Simulation summary

| crystal | case | method | remark | result |
|---|---|---|---|---|
| single Pt dopant replacing a host atom 1.5 Å under the W(100) surface | - | RPBE on rescaled rev-vdW-DF2 geometries | the same calculation in rev-vdW-DF2 missed its lab check on pure metals | formation energy of substitutional Pt on the W site (referenced to the elemental solids) 0.42 eV; energy change on moving the impurity to this site from an equivalent site 4.6 Å below the surface -0.36 eV |
| Mg_Si in CoSi₂(111) (Si-terminated, top-plane site) | - | RPBE on rescaled rev-vdW-DF2 geometries | the same calculation in rev-vdW-DF2 missed its lab check on pure metals; the thin clean slab is slightly more stable with its upper planes slid | formation energy of substitutional Mg on the Si site (referenced to the elemental solids) 0.52 eV; energy change on moving the impurity to this site from an equivalent site 6.1 Å below the surface -0.71 eV |
| one As atom replacing one Si atom 2.5 Å under the Si-terminated (112) face of WSi₂ in its tetragonal form | - | BEEF-vdW on rescaled rev-vdW-DF2 geometries | the same calculation in rev-vdW-DF2 missed its lab check on pure metals | As-on-Si defect formation energy E_f (chemical potentials: gas-phase AsH₃ − 3/2 H₂ for As, elemental solid for Si) 0.22 eV; energy change on moving the impurity to this site from an equivalent site 4.4 Å below the surface 0.09 eV |
| single Ti_Si defect 1.9 Å beneath the Si-terminated NbSi₂(101̄2) surface | - | r²SCAN+rVV10 on rescaled rev-vdW-DF2 geometries | the same calculation in rev-vdW-DF2 missed its lab check on pure metals | formation energy of substitutional Ti on the Si site (referenced to the elemental solids) 1.00 eV; energy change on moving the impurity to this site from an equivalent site 4.1 Å below the surface 0.04 eV |
| N in place of one Ti atom in the top plane of the Ti(0001) surface | N relaxes off the site | r²SCAN+rVV10 on rescaled rev-vdW-DF2 geometries | the same calculation in rev-vdW-DF2 missed its lab check on pure metals; magnetic, but relaxed without spin | N-on-Ti defect formation energy E_f (chemical potentials: gas-phase NH₃ − 3/2 H₂ for N, elemental solid for Ti) -1.93 eV; energy change on moving the impurity to this site from an equivalent site 4.5 Å below the surface -1.45 eV |
| one Si atom in Pt(111) (substitutional site, top surface layer) | - | rev-vdW-DF2 | this method missed its lab check on pure metals | formation energy of substitutional Si on the Pt site (referenced to the elemental solids) -1.53 eV; energy change on moving the impurity to this site from an equivalent site 4.6 Å below the surface -0.20 eV |
| Re_Ta substitutional defect in amorphous Ta₂N | mean over sites | RPBE on r²SCAN geometries | not checked against measurements; a learned potential made the glass | E_f of the substitutional defect relative to bulk Re and bulk Ta 1.31 eV |
| Al/Ni-terminated (110) face of NiAl with one indium atom substituted at a top-layer aluminum site | - | RPBE on rescaled rev-vdW-DF2 geometries | the same calculation in rev-vdW-DF2 missed its lab check on pure metals | In-on-Al defect formation energy E_f (chemical potentials: gas-phase InH₃ − 3/2 H₂ for In, elemental solid for Al) -1.43 eV; energy change on moving the impurity to this site from an equivalent site 4.2 Å below the surface -1.30 eV |
| O_Si in NiSi₂(111) (Si-terminated, top-plane site) | O relaxes off the site | RPBE on rescaled rev-vdW-DF2 geometries | the same calculation in rev-vdW-DF2 missed its lab check on pure metals | reaction energy for substituting O for Si, consuming H₂O(g) and releasing H₂(g) and Si(s) 1.35 eV; energy change on moving the impurity to this site from an equivalent site 4.6 Å below the surface -0.59 eV |
| Mo_Zr substitutional defect in amorphous Ni₅₀Zr₅₀ | mean over sites | RPBE on r²SCAN geometries | not checked against measurements; a learned potential made the glass; only 2 sites gave a value | E_f of the substitutional defect relative to bulk Mo and bulk Zr 0.81 eV |
| Ru_W substitutional defect in amorphous W₅₀Si₂₀N₃₀ | mean over sites | PBEsol on r²SCAN geometries | not checked against measurements; a learned potential made the glass | E_f of the substitutional defect relative to bulk Ru and bulk W 0.42 eV |
| one magnesium atom incorporated on the tantalum sublattice of TaSi₂ at 3.3 Å below the silicon-terminated (101̄2) face | - | RPBE on rescaled rev-vdW-DF2 geometries | the same calculation in rev-vdW-DF2 missed its lab check on pure metals | formation energy of substitutional Mg on the Ta site (referenced to the elemental solids) 2.44 eV; energy change on moving the impurity to this site from an equivalent site 4.2 Å below the surface -0.36 eV |